Simulation summary

## O segregant at the coincidence interface between Ir(111) and β-Si3N4(0001), one impurity atom per 1.60 nm², near-coincidence match of 25:3 surface cells, in-plane rotation 30°, misfit accommodated by straining Si3N4 3.2% and 3.2%
PBEsol results
remark: the same calculation in r2SCAN missed its lab check; an idealized interface, with no sites tried inside the Si3N4; includes a transfer of charge that parted faces wouldn't have
Rice-Wang change in work of separation per solute atom, solute on the Si3N4 fracture surface (negative if embrittling): 0.98 eV

## alpha-AlF3 (R-3c, no. 167), substitutional Be impurity at the Al site
HSE06 results
remark: a lower state may be missing; the host's gap may be too narrow; not checked against measurements
trap level Et − Ev (0/+): 1.49 eV
trap depth Ec − Et (0/+): 9.04 eV
trap level Et − Ev (−/0): 1.86 eV
trap depth Ec − Et (−/0): 8.68 eV

## NiAl (Pm-3m, no. 221), freestanding 0.72-nm-thick (100)-oriented thin film, 5 atomic planes, Al termination on each side, ordered Cl adsorption on the top surface at 6.1 atoms nm⁻², [010] transport at 300 K
r2SCAN results
remark: not checked against measurements
ballistic conductance per unit width at E − EF = -0.2 eV: 8.67 G₀/nm
ballistic conductance per unit width at E − EF = -0.1 eV: 7.71 G₀/nm
ballistic conductance per unit width at E − EF = +0.1 eV: 8.06 G₀/nm
ballistic conductance per unit width at E − EF = +0.2 eV: 8.58 G₀/nm

## reaction SiCl* + H* → HCl* + Si* on Si-terminated tetragonal MoSi2(112) precovered with 14.5 O per nm², in-plane cell area 1.24 nm²
RPBE//rev-vdW-DF2 results
remark: the surface itself rearranges; the layer rearranges into a higher form than its reference, and a lower one may exist; the layer has a lower arrangement that the search missed; the barrier may be too high, as the path starts above the reactants' lowest state; may include a further rebuilding of the surface
ΔE‡ from the separately adsorbed reactants: 3.58 eV
reverse Ea relative to isolated adsorbed products: 1.23 eV

## Ga2O3 (amorphous), O atom (bonded to 3 Ga; 3.11 Å from the defect) at an O vacancy holding two H (charge +2; as one H on metal and a hydroxyl; the missing O was bonded to 3 Ga; nearest metals Ga at 1.8 Å, Ga at 1.8 Å, Ga at 2.6 Å, Ga at 3.1 Å and Ga at 3.5 Å)
r2SCAN results
remark: not checked against measurements; a learned potential made the glass; without the cell's charged background, about 0.2 eV higher per unit of positive charge; with the core hole its sign may differ
ΔEB(O 1s, initial state) with respect to the pristine-film O average: 0.11 eV
change in the atom's initial-state O 1s binding energy on introducing the defect: 0.05 eV

## AlN(0001) with 0.75 ML NH2 and 0.25 ML NH3 on the top-layer Al atoms, band of the rock of NH2 bonded to Al (mixed with the wag of NH2 bonded to Al; rock of NH3 bonded to Al; the highest in wavenumber of 3 such; 5 modes per cell), in-plane cell area of 1.0 nm²
r²SCAN+rVV10 results
remark: not checked against measurements; the slab has an unscreened polarization field
IR intensity per cell with the field normal to the surface: 26 km/mol

## GaAs (F-43m, no. 216), C_Ga at the Ga core of the 90° Shockley partial dislocation, Burgers vector 1/6⟨112⟩, line along ⟨110⟩, glide plane (111), core structure: glide set, with the double-period reconstruction, one defect per 16.0 Å of line
r2SCAN results
nearest-neighbor distance of C at the dislocation core, charge state +1: 2.05 angstrom
q_Löwdin(C) at the dislocation core, defect charge q = +1: -0.53 e
distance of the lowest-energy site from the dislocation core centre, charge state +1: 3.1 angstrom
excess Voronoi volume, in the undecorated dislocation core, of the lowest-energy site for defect charge +1: 3.8 %

## reduced-density amorphous InGaZnO4 (ρ = 4.75 g cm⁻³), In atom (bonded to 5 O at 2.06 to 2.24 Å), quenched, defect-free, sample ID 4
r²SCAN with semicore states results
remark: such values missed their lab check, which had only other elements; a learned potential made the glass
¹¹⁵In quadrupolar coupling constant C_Q: -144 MHz

## clean (0001) facet of Ru, inhibitor layer of iodoethane (bound by EtI → C2H4* + I* + ½ H2), A = 1.57 nm² per cell
RPBE//r²SCAN+rVV10 results
remark: r2SCAN+rVV10 missed its lab check on layers' densities and losses; the first product reacted further
reaction energy per added molecule from 0 to 0.6 per nm²: -1.51 eV
reaction energy per added molecule from 0.6 to 1.3 per nm²: -1.28 eV
reaction energy per added molecule from 1.3 to 1.9 per nm²: -1.21 eV
reaction energy per added molecule from 1.9 to 2.5 per nm²: -1.02 eV
reaction energy per added molecule from 2.5 to 3.2 per nm²: 1.20 eV

## Rh(111) with 4.0 F per nm² on its terrace, etch step *RhF3 + *F → RhF4(g) (the Rh is an adatom, and takes F from the terrace), 0.99 nm² cell
RPBE//r²SCAN+rVV10 results
remark: not checked against measurements; its electronic state is in doubt; r2SCAN+rVV10's magnetism here may be an artefact
energy change of the surface reaction up to the adsorbed products, without desorption: 0.00 eV
ΔEr to the lowest-energy adsorbed product found: -0.11 eV

## the gas-phase dissociative ionization e⁻ + TiF4(OH2) → TiF3(OH2) + F⁺ + 2 e⁻
r²SCAN-D4//ωB97X-D3(BJ) results
remark: not checked against measurements
thermochemical threshold Eth(0 K): 23.42 eV

## amorphous In-Ga-Zn oxide (In:Ga:Zn = 2:1:1), O atom (bonded to 3 In and 1 Ga; 2.50 Å from the defect) at interstitial H (charge +1; as a hydroxyl; nearest metals In at 2.6 Å, In at 2.8 Å, Ga at 2.8 Å, In at 2.9 Å and Ga at 3.1 Å)
LAK on r²SCAN geometries results
remark: such values missed their lab check; a learned potential made the glass
¹⁷O NMR quadrupolar coupling parameter C_Q: 2.38 MHz

## gaseous Ru(NMe2), name: (dimethylamido)ruthenium
binary-encounter-Bethe (BEB) theory on Hartree-Fock orbitals with an ωB97M-V threshold results
remark: not checked against measurements; its ionization threshold is unsure; Hartree-Fock's electronic state may differ from DFT's
electron-impact total ionization cross section (TICS) at 8 eV: 0.179 Å²
electron-impact total ionization cross section (TICS) at 10 eV: 0.955 Å²
electron-impact total ionization cross section (TICS) at 12 eV: 1.89 Å²
electron-impact total ionization cross section (TICS) at 15 eV: 3.64 Å²
electron-impact total ionization cross section (TICS) at 20 eV: 6.81 Å²
electron-impact total ionization cross section (TICS) at 30 eV: 11.0 Å²

## Cl-passivated Si(110), reaction H2(g) + Cl* → H* + HCl(g) (exchange with a surface group; the two bonds swap partners) at a surface Si atom, A = 1.25 nm² per surface cell
RPBE//r²SCAN+rVV10 results
remark: not checked against measurements; a higher saddle may lie on the way; includes the strain of a crowded layer
surface reaction barrier from the adsorbed reactant, E_act: 1.99 eV
ETS relative to separated reactants: 2.01 eV
backward barrier from the adsorbed products: 2.10 eV

## gaseous RuOBr4⁻, doublet, anion of: tetrabromooxoruthenium
ωB97X-D3(BJ) results
ZPE correction: 0.190 eV
lowest harmonic vibrational wavenumber: 47 cm-1
highest normal-mode frequency (harmonic): 1069 cm-1

## K–V pair (neutral atoms, isolated), spin treatment: unrestricted, state: lowest found
scalar-relativistic LDA results
remark: unlike r2SCAN's
twice the total spin projection (2S_z) at 0.7 Å: 2
twice the total spin projection (2S_z) at 2 Å: 4
twice the total spin projection (2S_z) at 2.2 Å: 4

## sinoite (Si2ON2), substitutional Cd impurity at the Si site
HSE06 results
remark: a charge may not be stable; the host's gap may be too narrow
trap level Et − Ev (0/2+): 0.89 eV
trap depth Ec − Et (0/2+): 5.70 eV

## dissociation of adsorbed SiF3I into adsorbed SiF2I and adsorbed F on the Ru/Si-terminated (110) surface of CsCl-type RuSi
r²SCAN+rVV10//rev-vdW-DF2 results
remark: the same calculation in rev-vdW-DF2 missed its lab check; only an estimate, as no saddle converged
barrier height from the adsorbed reactant to the transition state: 1.09 eV
ETS relative to the gas-phase reactant: 0.48 eV

## amorphous 3:1:1 indium-gallium-zinc oxide, O atom (bonded to 2 In and 1 Ga at 1.83 to 2.13 Å), quenched, defect-free, sample ID 1
LAK on r²SCAN geometries results
remark: such values missed their lab check; a learned potential made the glass
¹⁷O NMR quadrupolar coupling parameter C_Q: 4.76 MHz

## the gas-phase reaction AlMe2(OiPr) → AlMe2(OH) + propene
r²SCAN-D4//PBE0-D3(BJ) results
remark: not checked against measurements
one-step activation enthalpy at 298 K: 242.8 kJ mol⁻¹

## SiH2Cl2 on an otherwise clean Ti(0001) surface, coverage 0.84 per nm², reacted: split into SiH (on Ti), H (on Ti) and 2 × Cl (on Ti), 1 Si-H and 2 Si-Cl bonds opened
r²SCAN+rVV10 results
remark: the slab's magnetism is unchecked; the slab's magnetism is probably much exaggerated; some Bader basins are ill defined
net atomic (Bader) charge on the original adsorbate atoms: -3.37 e

## Si dangling bond (backed by two Si and one O) near the interface of SiO2 on Si(001) (model 3), 0.7 Å into the Si from interface 2, total charge 0, reaction: Si• + H2 → Si-H + H
r²SCAN+rVV10 + transition-state theory with a kT/h prefactor results
remark: one path at one site in one model; the released atom ends up bonded, not free; the same calculation in HSE06 missed its lab check
log10 of the ZPE-corrected forward rate constant in s⁻¹ at 125 °C: 9.1
log10 of the ZPE-corrected forward rate constant in s⁻¹ at 400 °C: 10.9
log10 of the ZPE-corrected reverse rate constant in s⁻¹ at 125 °C: 8.6
log10 of the ZPE-corrected reverse rate constant in s⁻¹ at 400 °C: 10.6

## one H2O molecule on free-standing graphene with a divacancy
rev-vdW-DF2 on r²SCAN+rVV10 geometries results
remark: r2SCAN+rVV10 missed its lab check on the few such cases measured; bonds of the sheet break open; one such state, which may not be the lowest
energy relative to the free gas (dissociated and chemisorbed): -4.19 eV

## 3R-MoS2 (R3m), interstitial Ru
HSE06 results
remark: a lower state may be missing; less sure for a partly filled d or f shell; a charge may not be stable; this method missed its lab check
trap level Et − Ev (+/2+): 0.45 eV
trap depth Ec − Et (+/2+): 0.89 eV
trap level Et − Ev (0/+): 0.65 eV
trap depth Ec − Et (0/+): 0.69 eV
trap level Et − Ev (−/0): 1.13 eV
trap depth Ec − Et (−/0): 0.20 eV